DFT results

We ran HSE06 on B on Si's site near the interface of pseudomorphic Si0.75Ge0.25 on Si(001) (2.0 Å into the Si from interface 1, at a site bonded to 4 Si) (remark: one site in one model; shallow levels aren't counted) and found that its stable charge across the gap of Si0.75Ge0.25 is -1 e.
When a Si dangling bond (backed by two Si and one Ge, a centre of the Pb family) with As in place of the Si near the interface of SiO2 on Si0.75Ge0.25(001) pseudomorphic to Si (0.9 Å into the Si0.75Ge0.25 from interface 1) is calculated with HSE06 (remark: one site in one model; shallow levels aren't counted), the stable charge across the gap of Si0.75Ge0.25 is 0.00 e.